Compound, Space group, Functional, Remark, E_f [eV/atom]
InCu4, I4/m, DFT (LDA), doubtful: it includes the strain energy of another functional's geometry, 0.0
Cd3BaTe4, P4/mmm, DFT-PBEsol, -, -0.5